Simulation summary

* Zr3CAs (Cmcm): LDA electronic density of states near the Fermi level (within about 0.4 eV) 0.453 states/eV per atom
* RuZnSn4 (I4/mcm), point defect Sn_Zn^{0}, 24-atom cell: r2SCAN electronic density of states near the Fermi level (within about 0.4 eV) 0.376 states/eV per atom
* RuPtAgAl (F-43m), point defect Ru_Pt^{0}, 32-atom cell: HLE17 electronic density of states near the Fermi level (within about 0.4 eV) 0.876 states/eV per atom
* Ta4Nb3C7 (R-3m), point defect Ge_C (site 2 of 4), 3.57% Ge: PBEsol electronic density of states near the Fermi level (within about 0.4 eV) 0.331 states/eV per atom